Task: estimate the r²SCAN result for MoW6 (space group #148).
Answer: V/N 15.9 Å³/atom

Q: What does r²SCAN+DMFT at 600 K with a fixed double counting, paramagnetic, with an assumed rate for phonons give for Fe2CoAl (space group F-43m) (double counting: fixed, bands: r2scan, kelvin: 600)?
A: The ρ(T = 600 K) calculated within DMFT is 205 uOhm cm and the thermoelectric power calculated within DMFT at 600 K is -16.2 μV K⁻¹.

Q: What does r²SCAN+rVV10 give for perovskite MnRbF3?
A: The formation enthalpy is -3.04 eV atom⁻¹.

Q: What does the bands' velocities (r²SCAN, with PBEsol's spin-orbit correction) give for Ir2Ca2Si (space group #15)?
A: The Drude plasma frequency from r2SCAN, SOC-corrected where applicable is 2.21 eV.

Task: estimate the r²SCAN result for a (001)-oriented surface of TaTiTlO5 (space group #62).
Answer: valence band maximum below the vacuum level 6.00 eV

Task: estimate the r²SCAN result for a (0001)-oriented surface of CrMn2SbO6 (space group #146).
Answer: surface energy γ 0.72 J m⁻²

Q: What does isotropic Eliashberg theory in r²SCAN give for C54 TiSi2 (space group Fddd) (spin-orbit: if heavy)?
A: The isotropic Eliashberg Tc is 0.0 K.

Task: estimate the DD-RSH-CAM with spin-orbit coupling result for chalcopyrite CuBSe2 (space group #122).
Answer: calculated band-gap energy 2.59 eV